Relaxed structures from a DFT study of interstitial Pd in Al7BN8 (Cm)

They can include metastable forms and reference structures, such as a clean host or a free molecule. Learned potentials proposed many of the starting structures, and made any amorphous part.

A periodic cell (Al42B6N48Pd, charge +3, atomic moments summing to 0.9 μB), relaxed in r2SCAN with forces of up to 0.17 eV/Å left:
97
Lattice="9.7657 0 0.0055 4.8829 -9.1373 0.0027 -0.0177 0 -10.5579" pbc="T T T"
N 7.979 -9.103 -10.545
Al 9.704 -6.088 -10.522
N 12.862 -6.143 -10.543
Al 9.704 -0.021 -10.521
Al 2.599 -4.556 -9.823
Al 2.601 -1.554 -9.824
N 5.384 -4.552 -9.692
Al 7.233 -4.564 -9.718
N 5.383 -1.556 -9.691
Al 7.232 -1.546 -9.719
N 5.447 -7.667 -9.599
Al 7.328 -7.645 -9.622
N 10.33 -7.578 -9.596
Al 12.211 -7.601 -9.62
N 10.399 -4.561 -9.597
N 10.4 -1.547 -9.595
Pd 9.098 -3.053 -8.487
N 2.984 -4.549 -7.99
N 2.986 -1.567 -7.991
Al 4.876 -4.582 -7.906
Al 4.877 -1.528 -7.906
Al 9.798 -7.677 -7.836
Al 4.915 -7.569 -7.839
Al 10.879 -4.732 -7.779
N 7.644 -4.332 -7.827
N 7.642 -1.778 -7.828
Al 1.117 -1.376 -7.783
N 7.898 -7.652 -7.722
N 12.78 -7.595 -7.72
N 5.5 -6.049 -7.005
Al 7.355 -5.979 -6.958
N 5.496 -3.054 -6.983
B 7.082 -3.055 -6.969
N 5.5 -0.059 -7.005
Al 7.355 -0.129 -6.958
N 5.788 -8.952 -6.895
N 10.671 -6.293 -6.894
Al 2.769 -3.057 -6.946
N 10.613 -3.055 -6.911
B 7.276 -8.648 -6.716
B 12.159 -6.595 -6.717
N 7.864 -9.049 -5.371
N 12.747 -6.197 -5.37
N 7.791 -3.054 -5.417
Al 4.886 -6.106 -5.261
Al 9.715 -3.054 -5.286
Al 4.886 -0.001 -5.26
Al 4.953 -9.124 -5.202
N 7.982 -6.074 -5.245
Al 9.837 -6.12 -5.2
N 3.133 -3.054 -5.196
Al 4.99 -3.053 -5.187
N 7.981 -0.033 -5.246
Al 2.464 -4.569 -4.369
N 5.476 -4.616 -4.351
N 10.353 -4.56 -4.383
Al 2.462 -1.54 -4.369
N 10.352 -1.546 -4.383
Al 12.23 -7.718 -4.286
N 5.476 -7.594 -4.317
N 10.358 -7.65 -4.315
Al 7.348 -7.527 -4.287
Al 7.345 -4.592 -4.348
N 5.476 -1.491 -4.35
Al 7.345 -1.516 -4.347
Al 4.938 -4.586 -2.586
Al 9.812 -4.604 -2.608
N 3.022 -4.48 -2.554
N 3.02 -1.63 -2.554
Al 4.936 -1.52 -2.585
Al 9.813 -1.502 -2.607
N 12.782 -7.777 -2.483
Al 4.929 -7.642 -2.545
Al 9.814 -7.603 -2.542
N 7.901 -7.47 -2.484
N 7.905 -4.707 -2.516
N 7.906 -1.401 -2.514
B 2.466 -3.055 -1.831
N 5.54 -3.053 -1.764
N 10.592 -3.052 -1.836
Al 7.353 -9.127 -1.712
N 10.573 -9.135 -1.724
N 5.691 -6.109 -1.727
B 7.311 -6.107 -1.713
N 10.396 -6.08 -1.678
Al 12.236 -6.12 -1.711
Al 7.369 -3.055 -1.75
N 0.63 -0.026 -1.682
B 7.312 -0.005 -1.714
N 2.981 -3.055 -0.295
N 7.832 -6.094 -0.087
Al 4.868 -3.054 -0.083
Al 9.968 -3.054 -0.138
N 7.832 -0.016 -0.086
Al 9.868 -9.106 0.006
Al 4.985 -6.14 0.003
N 8.016 -3.054 0.001

A periodic cell (Al42B6N48Pd, charge +3, atomic moments summing to 0.8 μB), relaxed in r2SCAN with forces of up to 0.26 eV/Å left:
97
Lattice="9.7657 0 0.0055 4.8829 -9.1373 0.0027 -0.0177 0 -10.5579" pbc="T T T"
N 8.046 -9.123 -10.48
Al 12.417 -7.698 -9.859
Al 2.474 -1.614 -9.764
N 5.36 -7.652 -9.704
Al 7.191 -7.584 -9.698
N 10.426 -7.615 -9.651
Al 2.482 -4.621 -9.664
Al 7.358 -4.547 -9.664
N 5.611 -1.579 -9.745
Al 7.471 -1.603 -9.731
N 10.375 -1.515 -9.655
N 10.381 -4.624 -9.634
N 5.461 -4.543 -9.646
Pd 9.04 -8.949 -8.579
N 3.315 -1.722 -8.094
N 12.748 -7.874 -8.036
Al 4.852 -7.632 -7.909
Al 4.938 -4.622 -7.869
Al 9.82 -4.513 -7.882
Al 5.209 -1.792 -7.941
Al 9.842 -1.553 -7.876
N 7.523 -7.715 -7.759
Al 10.928 -7.468 -7.827
N 3.032 -4.669 -7.751
N 7.933 -4.482 -7.817
N 7.918 -1.795 -7.843
N 5.546 -0.031 -7.053
N 5.59 -9.13 -6.971
N 5.46 -6.136 -7.017
Al 7.322 -6.032 -6.968
N 5.784 -3.187 -6.982
B 7.388 -3.156 -6.992
Al 2.525 -2.97 -6.996
N 10.455 -3.019 -7.006
Al 7.467 -0.225 -7.013
N 10.689 -5.917 -6.928
B 7.023 -8.74 -6.761
B 12.155 -5.584 -6.717
N 7.779 -9.051 -5.447
N 12.742 -5.987 -5.384
N 7.889 -3.053 -5.421
Al 9.704 -9.103 -5.326
N 12.842 -9.132 -5.284
Al 4.876 -6.065 -5.277
N 7.981 -6.068 -5.265
Al 5.001 -3.054 -5.268
N 3.127 -2.992 -5.27
Al 9.775 -3.028 -5.281
Al 4.933 -9.131 -5.202
Al 9.835 -6.048 -5.236
N 5.457 -7.57 -4.366
N 10.351 -7.613 -4.425
Al 12.227 -7.621 -4.404
N 5.498 -4.581 -4.37
Al 7.372 -4.574 -4.364
Al 2.469 -1.509 -4.38
N 5.467 -1.473 -4.442
Al 7.353 -1.507 -4.397
N 10.374 -1.531 -4.368
Al 7.332 -7.521 -4.33
Al 2.476 -4.451 -4.322
N 10.37 -4.522 -4.349
Al 4.948 -1.55 -2.659
N 12.802 -7.74 -2.575
Al 4.947 -7.62 -2.588
Al 9.837 -7.59 -2.636
Al 4.96 -4.559 -2.604
Al 9.823 -4.584 -2.578
Al 9.855 -1.532 -2.598
N 7.934 -1.419 -2.589
N 7.926 -7.48 -2.521
N 7.916 -4.716 -2.533
N 3.042 -4.436 -2.536
N 3.048 -1.622 -2.543
N 5.737 -0.006 -1.884
B 7.378 -0.046 -1.852
N 5.707 -6.086 -1.76
N 10.602 -3.058 -1.754
N 5.553 -3.039 -1.768
N 0.694 -0.005 -1.752
Al 7.41 -9.124 -1.734
B 7.331 -6.076 -1.744
N 10.415 -6.108 -1.72
Al 12.255 -6.087 -1.747
B 2.457 -3.092 -1.747
Al 7.391 -3.059 -1.742
N 7.886 -0.083 -0.282
N 2.99 -3.099 -0.207
Al 5.206 -0.05 -0.162
N 7.842 -6.107 -0.117
Al 4.887 -3.069 -0.065
Al 9.775 -0.048 -0.068
Al 4.99 -6.067 -0.032
Al 9.739 -6.098 -0.008
N 12.891 -6.093 -0.015
N 8.058 -3.104 -0.027
Al 9.916 -3.091 -0.01

A periodic cell (Al42B6N48Pd, charge +3, atomic moments summing to 0.9 μB), relaxed in r2SCAN with forces of up to 0.25 eV/Å left:
97
Lattice="9.7657 0 0.0055 4.8829 -9.1373 0.0027 -0.0177 0 -10.5579" pbc="T T T"
N 7.816 -6.155 -10.525
N 12.857 -6.159 -10.54
Al 4.937 -6.143 -10.483
Al 9.748 -6.141 -10.536
Al 9.824 -3.111 -10.52
N 3.121 -0.079 -10.541
Al 5.006 -0.059 -10.547
Al 9.736 -0.069 -10.538
N 5.487 -7.697 -9.653
N 10.36 -7.642 -9.658
N 5.456 -4.582 -9.668
Al 2.461 -1.591 -9.7
N 5.485 -1.611 -9.679
Al 7.361 -1.606 -9.699
N 10.363 -1.569 -9.666
Al 7.36 -7.766 -9.559
Al 12.234 -7.659 -9.647
Al 12.219 -4.704 -9.595
Al 7.329 -4.551 -9.596
N 10.345 -4.647 -9.631
Al 4.933 -7.655 -7.876
Al 9.85 -7.684 -7.876
Al 4.954 -4.627 -7.874
N 7.932 -1.693 -7.883
Al 4.971 -1.576 -7.906
Al 9.85 -1.584 -7.883
N 3.055 -1.506 -7.904
N 7.932 -7.805 -7.79
N 12.795 -7.52 -7.817
N 3.039 -4.78 -7.802
Al 9.829 -4.607 -7.849
N 7.915 -4.498 -7.778
B 7.374 -3.032 -7.077
B 2.478 -0.084 -7.124
N 5.604 -0.062 -7.075
Al 7.363 -6.185 -6.956
N 10.566 -6.151 -7.016
B 12.204 -6.156 -7.019
N 5.53 -6.147 -7.009
Al 2.54 -3.121 -7.021
N 5.723 -3.101 -7.036
N 10.474 -3.088 -7.033
Al 7.431 -0.05 -7.026
N 0.834 -0.037 -7.049
N 3.099 -0.298 -5.738
N 7.96 -2.93 -5.568
N 12.724 -6.147 -5.387
Al 4.981 -0.132 -5.381
Al 5.079 -9.124 -5.269
N 12.966 -9.116 -5.283
Al 4.831 -6.143 -5.337
Al 9.872 -6.149 -5.267
N 3.186 -3.159 -5.254
Al 5.057 -3.11 -5.279
Al 9.838 -3.038 -5.338
N 7.954 -6.111 -5.167
Al 7.526 -4.354 -4.609
Al 2.508 -1.619 -4.53
N 10.318 -7.72 -4.358
Al 12.233 -7.691 -4.386
N 10.359 -4.575 -4.406
Al 12.217 -4.606 -4.388
N 5.629 -1.58 -4.432
N 10.416 -1.566 -4.364
Al 7.479 -1.476 -4.405
N 5.581 -4.719 -4.309
Pd 7.784 -8.164 -4.197
N 5.524 -7.549 -4.249
Al 6.779 -6.133 -3.419
N 3.244 -0.893 -3.021
N 7.902 -4.481 -2.806
Al 9.763 -4.607 -2.65
Al 5.03 -1.404 -2.7
Al 4.874 -4.481 -2.556
Al 9.875 -1.573 -2.581
Al 4.835 -7.762 -2.53
N 12.758 -7.765 -2.535
Al 9.866 -7.631 -2.525
N 2.98 -4.506 -2.49
N 7.956 -1.384 -2.533
N 7.916 -7.326 -2.224
N 5.46 -2.97 -1.776
Al 7.339 -3.019 -1.783
Al 7.364 -9.099 -1.666
N 10.643 -9.134 -1.722
Al 12.213 -6.183 -1.685
N 5.727 -6.136 -1.725
N 10.381 -6.079 -1.721
N 10.611 -3.147 -1.724
N 0.665 -0.062 -1.701
B 7.351 -0.036 -1.706
B 2.286 -3.519 -1.505
B 7.238 -6.419 -1.266
N 2.946 -3.18 -0.175
N 7.876 -0.049 -0.139
Al 4.871 -3.078 -0.032
N 7.979 -3.125 -0.042

A periodic cell (Al42B6N48Pd, charge -2), relaxed in r2SCAN with forces of up to 0.37 eV/Å left:
97
Lattice="9.7657 0 0.0055 4.8829 -9.1373 0.0027 -0.0177 0 -10.5579" pbc="T T T"
N 12.97 -6.084 -10.539
Al 4.917 -3.075 -10.537
N 8.046 -3.097 -10.51
Al 9.927 -3.067 -10.519
Al 5.062 -0.005 -10.539
Al 9.701 -6.116 -10.441
Al 7.421 -7.506 -9.817
N 5.51 -7.642 -9.696
N 10.589 -7.635 -9.727
Al 12.426 -7.615 -9.662
Al 7.494 -4.665 -9.574
Al 2.535 -4.618 -9.631
N 5.57 -4.567 -9.633
N 10.457 -4.574 -9.648
N 5.499 -1.56 -9.625
Al 7.388 -1.591 -9.633
Al 2.516 -1.485 -9.613
N 10.398 -1.513 -9.612
N 8.566 -6.223 -8.649
Al 10.104 -7.458 -7.974
Al 9.726 -4.689 -7.915
Al 5.008 -4.56 -7.86
Al 5.161 -7.673 -7.84
N 12.916 -7.516 -7.782
N 3.116 -4.763 -7.789
Al 9.779 -1.656 -7.843
N 3.022 -1.637 -7.764
N 7.888 -1.58 -7.795
Al 4.933 -1.495 -7.841
N 7.839 -4.13 -7.698
Pd 7.911 -8.032 -7.637
Al 7.438 -5.839 -7.063
N 10.434 -9.09 -7.005
Al 12.301 -9.107 -6.963
N 5.591 -6.066 -6.993
N 10.761 -6.064 -6.967
B 12.33 -6.093 -6.979
Al 2.469 -3.214 -6.959
N 10.397 -3.167 -6.995
N 5.669 -2.986 -6.98
B 7.306 -2.925 -6.982
N 0.705 -0.216 -6.919
B 2.3 -0.451 -6.801
Al 4.928 -6.117 -5.285
N 8.054 -6.08 -5.302
Al 9.936 -6.113 -5.275
N 12.817 -6.127 -5.347
Al 9.76 -3.093 -5.273
N 7.866 -3.002 -5.346
N 2.979 -0.172 -5.271
Al 4.885 -0.029 -5.277
N 3.12 -3.118 -5.225
Al 4.993 -3.057 -5.248
Al 0.078 -0.079 -5.202
N 7.986 -0.019 -5.208
Al 7.398 -7.633 -4.451
N 10.389 -7.659 -4.354
N 5.518 -7.639 -4.39
N 5.52 -4.604 -4.37
Al 7.398 -4.586 -4.399
Al 12.269 -7.659 -4.34
Al 2.513 -4.599 -4.335
N 10.406 -4.584 -4.334
Al 2.484 -1.665 -4.283
N 10.374 -1.616 -4.308
N 5.496 -1.522 -4.334
Al 7.369 -1.507 -4.321
Al 4.98 -7.651 -2.603
Al 9.849 -7.613 -2.57
N 7.938 -7.537 -2.621
N 7.942 -4.681 -2.6
Al 4.965 -4.573 -2.597
Al 9.857 -4.617 -2.558
Al 4.977 -1.563 -2.557
N 12.827 -7.766 -2.505
N 3.058 -4.476 -2.502
N 3.064 -1.718 -2.477
Al 9.847 -1.554 -2.546
N 7.937 -1.424 -2.489
N 5.701 -6.106 -1.816
B 7.354 -6.081 -1.845
N 10.434 -6.118 -1.674
Al 12.273 -6.12 -1.666
B 2.495 -3.068 -1.681
N 5.575 -3.079 -1.707
Al 7.417 -3.096 -1.679
N 10.618 -3.072 -1.716
N 0.699 -0.026 -1.736
Al 2.542 -0.021 -1.74
N 5.738 -0.028 -1.745
B 7.378 -0.04 -1.706
N 7.839 -6.075 -0.417
N 3.037 -3.054 -0.104
N 7.942 -0.061 -0.137
N 8.077 -9.129 -0.009
Al 5.085 -6.078 -0.019
Al 0.06 -0.032 -0.009

A periodic cell (Al105B15N120Pd, charge -2), relaxed in r2SCAN with forces of up to 0.10 eV/Å left:
241
Lattice="9.7746 -9.1373 5.2844 -9.7746 -9.1373 -5.2844 4.8652 -9.1373 -10.5552" pbc="T T T"
Al 0.037 -22.85 -13.117
Al 0.038 -19.793 -13.116
N -1.87 -19.675 -13.083
N -1.857 -16.877 -13.075
Al 0.053 -16.781 -13.13
Al -4.834 -16.72 -13.128
Al 0.109 -13.704 -13.124
N 0.794 -21.322 -12.276
N 0.631 -18.292 -12.25
B -2.437 -18.231 -12.26
N 0.762 -15.281 -12.273
N -4.222 -15.215 -12.264
Al -2.38 -15.222 -12.253
N 2.966 -15.364 -10.761
N 2.974 -21.321 -10.656
N -1.91 -18.267 -10.671
N -1.882 -12.184 -10.671
Al 0.03 -12.183 -10.57
N 3.163 -12.184 -10.623
N 3.12 -24.332 -10.513
Al 0.1 -21.321 -10.521
Al 4.872 -21.321 -10.52
Al -0.014 -18.285 -10.53
N 3.12 -18.31 -10.513
Al 0.096 -15.258 -10.526
Al -4.887 -15.219 -10.548
N -1.773 -15.24 -10.514
Al 2.485 -13.807 -9.851
Al 2.485 -10.56 -9.851
N 5.576 -13.735 -9.702
N 5.576 -10.633 -9.702
N 5.48 -25.918 -9.619
Al 2.48 -22.854 -9.615
N 5.5 -22.818 -9.612
N 0.602 -19.785 -9.618
Al 2.48 -19.787 -9.615
N 5.5 -19.823 -9.612
N 0.603 -16.789 -9.607
Al 2.491 -16.815 -9.616
N -4.289 -16.73 -9.627
Al -2.407 -16.728 -9.624
N 5.48 -16.723 -9.619
N -4.254 -13.726 -9.631
Al -2.378 -13.732 -9.637
N 0.606 -13.697 -9.633
N 0.606 -10.67 -9.633
N 3.248 -14.239 -8.179
N 3.247 -10.13 -8.177
Pd 3.029 -12.185 -8.074
Al 5.053 -13.806 -7.933
Al -4.804 -13.693 -7.857
Al -4.805 -10.673 -7.858
Al 5.052 -10.561 -7.933
N 3.035 -22.928 -7.779
Al 4.953 -22.842 -7.834
N 7.94 -22.715 -7.778
N 7.94 -19.927 -7.777
Al 0.041 -19.822 -7.839
Al 4.953 -19.8 -7.834
Al 9.884 -19.801 -7.839
N 3.035 -19.714 -7.778
N 3.025 -17.027 -7.759
Al 0.056 -16.763 -7.835
Al 4.94 -16.784 -7.844
Al 9.827 -16.724 -7.845
N -1.857 -16.632 -7.78
N 7.917 -16.627 -7.79
N -1.829 -13.823 -7.789
N 7.904 -13.83 -7.799
Al 0.077 -13.745 -7.845
N -6.705 -10.781 -7.803
Al 0.077 -10.623 -7.845
N -1.83 -10.544 -7.79
N 3.024 -7.341 -7.76
N 0.628 -21.321 -6.959
N 5.72 -21.321 -6.994
B 7.36 -21.321 -6.984
N 10.475 -21.321 -6.991
N 0.805 -18.295 -7.001
B 2.464 -18.319 -7.001
N 5.553 -18.289 -6.98
Al 7.395 -18.283 -6.968
N 10.537 -18.224 -6.989
Al 2.501 -15.385 -7
N 5.746 -15.277 -6.988
B 7.338 -15.274 -6.976
N -4.056 -15.228 -7.014
B -2.434 -15.244 -6.982
N 0.661 -15.242 -6.97
N 10.406 -15.213 -6.966
B -7.304 -12.184 -7.011
N -4.206 -12.183 -6.995
Al -2.374 -12.184 -6.967
N 5.5 -12.184 -7.013
Al 7.357 -12.184 -6.99
N -4.056 -9.139 -7.015
B -2.434 -9.123 -6.983
N 0.66 -9.125 -6.97
N 5.746 -9.09 -6.987
Al 2.501 -8.982 -6.999
Al 2.466 -21.321 -6.944
N 0.667 -12.183 -6.797
B 2.1 -12.184 -6.423
N 12.74 -18.141 -5.476
N 2.996 -18.294 -5.373
N -1.918 -15.233 -5.4
N 7.865 -15.238 -5.387
N -6.727 -12.184 -5.408
N -1.918 -9.134 -5.4
N 2.995 -6.073 -5.372
Al 4.888 -18.285 -5.263
Al -0.025 -15.246 -5.259
N 3.108 -15.229 -5.252
Al 4.994 -15.236 -5.259
Al -4.855 -12.184 -5.276
Al 4.841 -12.183 -5.288
N 7.995 -12.183 -5.265
N -6.62 -9.122 -5.273
Al -4.754 -9.126 -5.261
Al -0.026 -9.122 -5.259
N 3.109 -9.137 -5.252
Al 4.994 -9.13 -5.258
N 3.144 -21.321 -5.234
Al 5.015 -21.32 -5.243
Al 0.112 -18.289 -5.244
N 8.002 -18.265 -5.23
Al 9.872 -18.247 -5.241
Al 9.76 -15.22 -5.246
N -1.849 -12.184 -5.197
N 2.863 -12.183 -5.169
Al 0.112 -6.078 -5.245
Al -0.028 -12.184 -5.072
N 0.626 -19.811 -4.361
Al 7.397 -19.773 -4.353
Al -2.39 -16.811 -4.363
N 0.618 -16.731 -4.354
Al 2.495 -16.749 -4.354
N 5.457 -13.68 -4.371
Al 7.353 -13.682 -4.386
N 5.457 -10.687 -4.37
Al 7.354 -10.685 -4.385
Al -7.217 -10.635 -4.401
Al -7.274 -7.652 -4.363
N -4.27 -7.591 -4.354
Al -2.389 -7.556 -4.364
N 0.617 -7.637 -4.354
Al 2.494 -7.618 -4.353
N 0.626 -4.557 -4.361
Al 2.485 -19.836 -4.346
N 5.521 -19.777 -4.347
N 5.486 -16.774 -4.343
Al 7.367 -16.777 -4.339
N 10.377 -16.715 -4.322
Al 12.265 -16.689 -4.332
N 0.559 -13.755 -4.295
Al 2.434 -13.817 -4.255
N -4.291 -13.696 -4.341
Al -2.425 -13.704 -4.328
N 10.377 -13.72 -4.334
N -4.291 -10.671 -4.341
Al -2.425 -10.663 -4.328
N 0.558 -10.613 -4.295
Al 2.434 -10.549 -4.255
Al 2.485 -4.531 -4.346
N -1.842 -16.762 -2.551
Al 0.064 -16.77 -2.575
Al 4.952 -16.741 -2.563
Al 9.83 -16.742 -2.551
Al 4.946 -13.723 -2.576
Al 9.815 -13.682 -2.555
N 7.9 -13.603 -2.577
N 7.901 -10.763 -2.577
Al 4.946 -10.643 -2.575
N -1.843 -7.606 -2.552
Al 0.063 -7.596 -2.575
Al 4.952 -7.625 -2.562
Al -0.022 -4.524 -2.605
N 7.917 -16.873 -2.496
N 3.038 -16.628 -2.508
N 3.027 -13.852 -2.471
Al 0.047 -13.711 -2.513
N -1.859 -13.558 -2.492
N -1.859 -10.81 -2.492
Al 0.047 -10.655 -2.513
N 3.027 -10.514 -2.47
N 3.038 -7.739 -2.508
N 3.07 -4.449 -2.518
N -1.905 -4.939 -2.438
Al -2.277 -3.047 -1.933
N 5.662 -12.183 -1.77
B 7.326 -12.183 -1.769
N 0.652 -18.295 -1.741
Al 2.485 -18.29 -1.708
Al -2.393 -15.196 -1.682
N 0.824 -15.239 -1.703
B 2.456 -15.239 -1.676
N 5.538 -15.228 -1.707
Al 7.383 -15.201 -1.677
N 10.579 -15.209 -1.717
B 12.238 -15.186 -1.717
B -2.431 -12.185 -1.704
N 0.659 -12.184 -1.689
Al 2.504 -12.183 -1.67
Al -2.393 -9.172 -1.682
Al 7.383 -9.165 -1.676
N 0.824 -9.127 -1.703
B 2.455 -9.127 -1.676
N 5.539 -9.138 -1.706
B -2.414 -6.197 -1.725
N 0.653 -6.072 -1.741
Al 2.485 -6.077 -1.708
N 0.893 -3.047 -1.745
N 7.82 -12.184 -0.321
N 2.993 -15.233 -0.096
N 2.993 -9.135 -0.096
Al 0.002 -18.274 -0.019
Al 0.13 -15.229 0.049
Al 4.906 -15.215 0.025
N 8.016 -15.188 0.047
N 3.15 -12.184 0.042
Al 5.048 -12.184 0.027
Al 4.906 -9.153 0.025
N 8.015 -9.18 0.049
Al 0.13 -9.137 0.049
Al 0.002 -6.093 -0.018
N 3.155 -6.109 0.012
Al 5.021 -6.106 0.024
Al 0.187 -3.047 -0.014
Al 9.689 -12.184 0.071
Al 2.524 -13.673 0.938
N 5.517 -13.724 0.931
Al 2.524 -10.694 0.939
N 5.516 -10.644 0.931
Al 2.5 -7.578 0.921
N 5.504 -7.64 0.931
Al 2.558 -4.596 0.883
Al 7.445 -13.61 0.998
Al 7.444 -10.758 0.997
Al 9.754 -10.707 2.679
N 7.87 -10.294 2.846
B 7.362 -9.033 3.56
